First-principles data

formula, space group, system, method, remark, result
H-Ge(111) surface with each top Ge atom singly terminated, -, "etch step (*Ge)3GeH + HBr(g) → (*Ge)3GeBr + H2(g) (HBr replacing H), simulation box with 1.25 nm² in-plane area", HSE06-D3(BJ)//r2SCAN+rVV10, r2SCAN+rVV10 missed its lab check on barriers, "activation barrier (from the adsorbed state) 1.07 eV; transition-state energy (relative to the separated reactants) 0.86 eV; reverse barrier (from the adsorbed products) 1.86 eV; overall barrier (largest rise from any state to a later one, desorption included) 1.07 eV"
amorphous InGaZnO4 (a-InGaZnO4), -, "In atom (bonded to 6 O; 3.78 Å from the defect) at interstitial H (charge -1; as H on metal; nearest metals Ga at 1.6 Å, Ga at 2.1 Å, Zn at 3.3 Å, In at 3.3 Å and Ga at 3.3 Å)", HSE06 on r2SCAN geometries, "such values missed their lab check, which had only other elements; a learned potential made the glass; usually not the lowest form at this charge", quadrupole coupling C_Q of ¹¹⁵In 313 MHz
SiO2 on Si(001) (model 4), -, Si atom (bonded to 5 O at 1.66 to 1.81 Å; 1.8 Å from the defect's centre; 3.9 Å into the amorphous SiO2 from the interface) at an O dangling bond (backed by one Si) (charge -1; 3.1 Å into the amorphous SiO2 from the interface) in a stack, PBEsol ΔSCF on HSE06 geometries, atoms' shifts narrowly missed their lab check; one small model of the interface; the frozen core made Si's shifts 12% too large in test molecules; includes this model's interface dipole, core-level Si 2p binding-energy shift (relative to the mean line inside the Si without the defect) 2.86 eV; initial-state part of the Si 2p shift (relative to the mean line inside the Si without the defect) 0.76 eV; final-state (screening) part of the Si 2p shift (relative to the mean line inside the Si without the defect) 2.10 eV
HfAu3, No. 59, "r2SCAN-relaxed structure, a < c < b", PBEsol, -, "product ρλ of resistivity and mean free path (constant mean free path, along a) 16.5 ×10⁻¹⁶ Ω m²; product ρλ of resistivity and mean free path (constant mean free path, along b) 9.43 ×10⁻¹⁶ Ω m²; product ρλ of resistivity and mean free path (constant mean free path, along c) 22.5 ×10⁻¹⁶ Ω m²; product ρλ of resistivity and mean free path (constant mean free path, from the conductivity's mean over directions) 14.2 ×10⁻¹⁶ Ω m²"
interstitial O in a stack of monoclinic HfO2(010) between Mo(110) electrodes with 5.6 more O per nm², -, "3.3 Å into the electrode, measured from interface 1, 9.4×10¹³/cm²", HSE06, one site in one model; only its sign was checked against measurements, shift of the electron barrier (positive if the effective work function rises) 0.01 eV
Al3Ta (tantalum trialuminide), No. 139, "(211) face, outer planes as cut: Al/Ta/Al/Al at depths of 0.0/0.4/0.8/1.3 Å, axes: 3.8 × 3.8 × 8.6 Å", optB88-vdW//rev-vdW-DF2, not checked against measurements, surface energy (at mid-range chemical potentials) 2.16 J/m2
incoming H atom adsorbed on Rh(111) with 6.0 CH3 per nm² already on the surface, -, slab area 1.01 × 10⁻¹⁴ cm² per cell, rev-vdW-DF2, the search may have missed a lower arrangement of the layer, net Bader charge on the adsorbate -0.18 e; work function change on adsorption 0.19 eV; highest harmonic wavenumber of the adsorbate 1093 cm-1
"dissociative electron ionisation of an isolated ClCN molecule giving neutral CCl, N⁺ and 2 outgoing electrons", -, parent molecule: cyanogen chloride, PBE0-D3(BJ)//ωB97X-D3(BJ), -, thermochemical threshold energy at 0 K 22.58 eV
"dissociative electron ionisation of an isolated HfOBr molecule giving neutral HfO, Br⁺ and 2 outgoing electrons", -, -, PBE0-D3(BJ)//ωB97X-D3(BJ), not checked against measurements, thermochemical threshold energy at 0 K 15.52 eV
gas-phase reaction ZrCl3(hmds) → ZrCl3 + hmds, -, hmds: bis(trimethylsilyl)amido, PBE0-D3(BJ), not checked against measurements, bond dissociation enthalpy at 298 K 444.1 kJ/mol; reaction entropy at 298 K and 1 bar 213 J/(mol K)
α-cristobalite SiO2(101) slab with single (Q3) silanols at a coverage of 4.9 nm⁻², -, "C atom (bonded to 3 H and C; 1.4 Å above the adsorbate-free surface's top heavy atom; one of 2 alike) of intact adsorbed InEt3, 0.61 nm⁻² coverage", r2SCAN+rVV10, -, shortest bond length C-H 1.09 Å; longest bond length C-H 1.10 Å; bond length C-C 1.53 Å
wurtzite Al0.67Sc0.33N alloyed with Y at 16.7% of the cation sites, -, "(0001) monodomain film, in-plane biaxial strain -1%, a single quasi-random Al24Sc16Y8N48 configuration", r2SCAN, not checked against measurements, elastic constant C11 258 GPa; elastic constant C12 148 GPa; elastic constant C13 130 GPa; elastic constant C33 185 GPa; elastic constant C44 86 GPa